GaMg2AgSe4 (I-42m, no. 121) by PET-OMat-S (machine-learned potential) → cell volume per atom 26.3 Å³/atom
SbGa3N2As2 (P3m1, no. 156) by DFT (LDA) → enthalpy of formation -0.17 eV per atom
w-BAs by DD-RSH-CAM → theoretical Eg (direct) 2.978 eV; vs measured: BAs (F-43m): smallest direct gap = 4.12 eV (298 K, ellipsometry)
Ga2HgS2Se2 (C2, no. 5), +1.5% [100]/[010] shear strain by DFT-PBEsol → energy relative to the unstrained structure 0.492 meV atom⁻¹, stress in shear 0.443 GPa
GeSe2O6 (P21/c) by r²SCAN+D3(BJ) → enthalpy of formation -1.15 eV per atom
PdMo3Se8 (R-3, no. 148) by MACE-MPA-0 (machine-learned potential) → enthalpy of formation -0.25 eV per atom
RuBa2BO6 (Fm-3m, no. 225) by DFT-PBEsol (remark: not the ground state) → theoretical band gap 0.00 eV
Al2Ga3N4P (Imm2) by r²SCAN+SOC → enthalpy of formation -0.79 eV per atom